First-principles data

According to r2SCAN+U, OsV2O6 in P42/mnm has an enthalpy of formation of -2.03 eV/atom.
According to GGA-PBE, VMoC2 in P63/mmc has an enthalpy of formation of -0.28 eV/atom.
According to r²SCAN, TiIrGa in Pnma has an enthalpy of formation of -0.76 eV/atom.
At the GGA-PBE level, UZr4N5 in I4/m shows an enthalpy of formation of -1.67 eV/atom.
According to r²SCAN, La5NiGa4 in P-1 has an enthalpy of formation of -0.58 eV/atom.
According to r2SCAN+rVV10, AgHg2AsS4 in Cm has an enthalpy of formation of -0.17 eV/atom.
According to GGA-PBE, Na2LiAs in Cmcm has an enthalpy of formation of -0.47 eV/atom.
At the r2SCAN+rVV10 level, Si5As3H in C2/m shows an enthalpy of formation of -0.05 eV/atom.